Simulation summary

[r²SCAN] amorphous In-Ga-Zn-O (In:Ga:Zn = 2:3:1), Ga atom (bonded to 4 O; 2.28 Å from the defect) at an O vacancy (charge +2; the missing O was bonded to 1 In, 2 Ga and 1 Zn; nearest metals Zn at 2.2 Å, Ga at 2.3 Å, Ga at 2.3 Å, In at 2.5 Å and Ga at 3.3 Å) (remark: not checked against measurements; a learned potential made the glass; includes a lasting rearrangement of the glass; without the cell's charged background, about 0.2 eV higher per unit of positive charge; with the core hole its sign may differ): initial-state chemical shift of the Ga 1s binding energy from its mean in the defect-free film = -0.18 eV, initial-state Ga 1s core-level binding energy shift relative to the same atom in the defect-free structure = -0.09 eV
[r²SCAN] amorphous Ga-Zn oxide (Ga:Zn = 1:1), Ga atom (bonded to 5 O; 3.89 Å from the defect) at an O vacancy (charge 0; the missing O was bonded to 1 Ga and 2 Zn; nearest metals Ga at 1.4 Å, Zn at 1.5 Å, Zn at 1.8 Å, Ga at 3.3 Å and Ga at 3.4 Å) (remark: not checked against measurements; a learned potential made the glass; with the core hole its sign may differ): initial-state chemical shift of the Ga 1s binding energy from its mean in the defect-free film = -0.01 eV, initial-state Ga 1s core-level binding energy shift relative to the same atom in the defect-free structure = -0.11 eV
[r²SCAN] a-In-Ga-O (cation ratio In:Ga = 1:2), Ga atom (bonded to 6 O; to 4 O without the defect; 2.92 Å from the defect) at interstitial H (charge +1; as a hydroxyl; nearest metals Ga at 2.3 Å, Ga at 2.7 Å, In at 2.7 Å, Ga at 2.8 Å and Ga at 2.9 Å) (remark: not checked against measurements; a learned potential made the glass; includes a lasting rearrangement of the glass; without the cell's charged background, about 0.2 eV higher per unit of positive charge; with the core hole its sign may differ): initial-state chemical shift of the Ga 1s binding energy from its mean in the defect-free film = 0.28 eV, initial-state Ga 1s core-level binding energy shift relative to the same atom in the defect-free structure = 0.00 eV
[r²SCAN] amorphous Ga-Zn oxide (Ga:Zn = 2:1), Ga atom (bonded to 4 O; 3.96 Å from the defect) at an O vacancy with one H 3.4 Å away (charge +1; as H on metal; the missing O was bonded to 2 Ga and 1 Zn; the metals nearest to the vacant site are Ga at 1.7 Å, Ga at 2.0 Å, Zn at 2.1 Å, Ga at 3.3 Å and Zn at 3.4 Å) (remark: not checked against measurements; a learned potential made the glass; without the cell's charged background, about 0.2 eV higher per unit of positive charge; with the core hole its sign may differ): initial-state chemical shift of the Ga 1s binding energy from its mean in the defect-free film = 0.02 eV, initial-state Ga 1s core-level binding energy shift relative to the same atom in the defect-free structure = 0.28 eV
[r²SCAN] amorphous In-Ga-Zn oxide (In:Ga:Zn = 3:1:1), Ga atom (bonded to 5 O; 3.75 Å from the defect) at interstitial H (charge -1; as H on metal; nearest metals Zn at 1.6 Å, Ga at 1.8 Å, In at 3.1 Å, In at 3.3 Å and In at 3.3 Å) (remark: not checked against measurements; a learned potential made the glass; usually not the lowest form at this charge; without the cell's charged background, about 0.2 eV higher per unit of positive charge; with the core hole its sign may differ): initial-state chemical shift of the Ga 1s binding energy from its mean in the defect-free film = -0.35 eV, initial-state Ga 1s core-level binding energy shift relative to the same atom in the defect-free structure = -0.10 eV
[r²SCAN] amorphous In-Ga-Zn oxide (In:Ga:Zn = 2:1:2), Ga atom (bonded to 4 O; 3.24 Å from the defect) at an O vacancy with one H 3.5 Å away (charge -1; as H on metal; the missing O was bonded to 1 In, 1 Ga and 1 Zn; the metals nearest to the vacant site are Zn at 1.7 Å, In at 1.9 Å, In at 2.4 Å, Zn at 3.3 Å and In at 3.4 Å) (remark: not checked against measurements; a learned potential made the glass; it may ionize in a larger cell; metals trap two of the electrons, and in HSE06 such forms are almost never as stable as charge +1; without the cell's charged background, about 0.2 eV higher per unit of positive charge; with the core hole its sign may differ): initial-state chemical shift of the Ga 1s binding energy from its mean in the defect-free film = 0.43 eV, initial-state Ga 1s core-level binding energy shift relative to the same atom in the defect-free structure = 0.12 eV
[r²SCAN] a-In-Ga-O (cation ratio In:Ga = 2:1), Ga atom (bonded to 4 O; 3.57 Å from the defect) at interstitial H (charge -1; as H on metal; nearest metals In at 1.8 Å, In at 2.0 Å, Ga at 2.4 Å, Ga at 3.3 Å and Ga at 3.6 Å) (remark: not checked against measurements; a learned potential made the glass; usually not the lowest form at this charge; without the cell's charged background, about 0.2 eV higher per unit of positive charge; with the core hole its sign may differ): initial-state chemical shift of the Ga 1s binding energy from its mean in the defect-free film = 0.34 eV, initial-state Ga 1s core-level binding energy shift relative to the same atom in the defect-free structure = 0.34 eV
[r²SCAN] amorphous Ga-Zn oxide (Ga:Zn = 1:2), Ga atom (neighbours O at 1.75, 1.78 and 1.80 Å; nearest metal Zn at 3.12 Å; 2.46 Å from the defect) at an O vacancy (charge +2; the missing O was bonded to 1 Ga and 2 Zn; nearest metals Zn at 2.1 Å, Zn at 2.1 Å, Ga at 2.5 Å, Zn at 2.9 Å and Zn at 3.3 Å) (remark: not checked against measurements; a learned potential made the glass; includes a lasting rearrangement of the glass; without the cell's charged background, about 0.2 eV higher per unit of positive charge; with the core hole its sign may differ): initial-state chemical shift of the Ga 1s binding energy from its mean in the defect-free film = 0.98 eV, initial-state Ga 1s core-level binding energy shift relative to the same atom in the defect-free structure = 1.62 eV
[r²SCAN] a-InGaZnO4 obtained at a quenching rate of 3 K ps⁻¹, Ga atom (bonded to 4 O; 3.65 Å from the defect) at an O vacancy (charge +2; the missing O was bonded to 2 In and 1 Ga; nearest metals Ga at 2.3 Å, In at 2.5 Å, Zn at 2.6 Å, In at 2.9 Å and Zn at 3.2 Å) (remark: not checked against measurements; a learned potential made the glass; includes a lasting rearrangement of the glass; without the cell's charged background, about 0.2 eV higher per unit of positive charge; with the core hole its sign may differ): initial-state chemical shift of the Ga 1s binding energy from its mean in the defect-free film = 0.29 eV, initial-state Ga 1s core-level binding energy shift relative to the same atom in the defect-free structure = 0.14 eV
[r²SCAN] amorphous Ga-Zn oxide (Ga:Zn = 5:1), Ga atom (bonded to 5 O; to 4 O without the defect; 2.33 Å from the defect) at an O vacancy holding one H (charge +1; as H on metal; the missing O was bonded to 3 Ga; nearest metals Ga at 1.6 Å, Ga at 1.9 Å, Ga at 2.3 Å, Ga at 3.2 Å and Ga at 3.6 Å) (remark: not checked against measurements; a learned potential made the glass; includes a lasting rearrangement of the glass; without the cell's charged background, about 0.2 eV higher per unit of positive charge; with the core hole its sign may differ): initial-state chemical shift of the Ga 1s binding energy from its mean in the defect-free film = 0.04 eV, initial-state Ga 1s core-level binding energy shift relative to the same atom in the defect-free structure = 0.17 eV
[r²SCAN] amorphous In-Ga oxide (In:Ga = 1:5), Ga atom (bonded to 4 O and 1 H; to 4 O without the defect; 1.82 Å from the defect) at an O vacancy with two H 3.9 and 4.1 Å away (charge 0; as two H on metals; the missing O was bonded to 3 Ga; the metals nearest to the vacant site are Ga at 2.1 Å, Ga at 2.1 Å, Ga at 2.8 Å, Ga at 2.9 Å and Ga at 2.9 Å) (remark: not checked against measurements; a learned potential made the glass; includes a lasting rearrangement of the glass; with the core hole its sign may differ): initial-state chemical shift of the Ga 1s binding energy from its mean in the defect-free film = 0.09 eV, initial-state Ga 1s core-level binding energy shift relative to the same atom in the defect-free structure = -0.29 eV
[r²SCAN] a-In-Ga-O (cation ratio In:Ga = 1:1), Ga atom (bonded to 5 O; 3.28 Å from the defect) at interstitial H (charge -1; as H on metal; nearest metals Ga at 1.7 Å, Ga at 2.0 Å, In at 3.1 Å, In at 3.1 Å and In at 3.3 Å) (remark: not checked against measurements; a learned potential made the glass; usually not the lowest form at this charge; without the cell's charged background, about 0.2 eV higher per unit of positive charge; with the core hole its sign may differ): initial-state chemical shift of the Ga 1s binding energy from its mean in the defect-free film = 0.04 eV, initial-state Ga 1s core-level binding energy shift relative to the same atom in the defect-free structure = -0.07 eV
[r²SCAN] amorphous In-Ga-Zn-O (In:Ga:Zn = 2:1:1), Ga atom (with a share of the trapped electrons; neighbours O at 1.94, 2.04 and 2.04 Å; H at 1.73 Å; nearest metal In at 2.66 Å; 1.53 Å from the defect) at an O vacancy holding one H (charge -1; as H on metal; the missing O was bonded to 1 In, 1 Ga and 1 Zn; nearest metals Ga at 1.5 Å, In at 1.9 Å, Zn at 2.4 Å, Ga at 3.4 Å and Ga at 3.6 Å) (remark: not checked against measurements; a learned potential made the glass; it may ionize in a larger cell; metals trap two of the electrons, and in HSE06 such forms are almost never as stable as charge +1; without the cell's charged background, about 0.2 eV higher per unit of positive charge; with the core hole its sign may differ): initial-state chemical shift of the Ga 1s binding energy from its mean in the defect-free film = 0.18 eV, initial-state Ga 1s core-level binding energy shift relative to the same atom in the defect-free structure = 0.22 eV
[r²SCAN] amorphous In-Ga-Zn-O (In:Ga:Zn = 1:4:1), Ga atom (neighbours O at 1.86, 1.87, 1.95 and 2.17 Å; H at 1.75 Å; nearest metal Ga at 2.93 Å; 1.75 Å from the defect) at an O vacancy holding one H (charge +1; as H on metal; the missing O was bonded to 1 In, 1 Ga and 1 Zn; nearest metals Ga at 1.9 Å, In at 2.2 Å, Zn at 2.2 Å, Ga at 3.4 Å and Ga at 3.6 Å) (remark: not checked against measurements; a learned potential made the glass; without the cell's charged background, about 0.2 eV higher per unit of positive charge; with the core hole its sign may differ): initial-state chemical shift of the Ga 1s binding energy from its mean in the defect-free film = 0.65 eV, initial-state Ga 1s core-level binding energy shift relative to the same atom in the defect-free structure = 0.59 eV
[r²SCAN] glassy Ga2O3, Ga atom (bonded to 4 O; 3.19 Å from the defect) at interstitial H (charge -1; as a hydroxyl; nearest metals Ga at 2.5 Å, Ga at 2.6 Å, Ga at 2.9 Å, Ga at 3.2 Å and Ga at 3.2 Å) (remark: not checked against measurements; a learned potential made the glass; it may ionize in a larger cell; metals trap two of the electrons; without the cell's charged background, about 0.2 eV higher per unit of positive charge; with the core hole its sign may differ): initial-state chemical shift of the Ga 1s binding energy from its mean in the defect-free film = -0.15 eV, initial-state Ga 1s core-level binding energy shift relative to the same atom in the defect-free structure = 0.00 eV
[r²SCAN] amorphous In-Ga-Zn-O (In:Ga:Zn = 5:1:6), Ga atom (neighbours O at 1.83, 1.85, 1.86 and 1.90 Å; nearest metal Zn at 2.72 Å), melt-quench model no. 5, without defects (remark: not checked against measurements; a learned potential made the glass): initial-state chemical shift of the Ga 1s binding energy from its mean in the defect-free film = 0.39 eV